Compound	Symmetry	Theory	Remark	Mixing energy relative to Cu2GeSe3 and Cu2GeTe3 in the Cmc21 structure [meV/atom]
Cu4Ge2Te3Se3	P1	AM05	doubtful: it includes the strain energy of another functional's geometry	5.621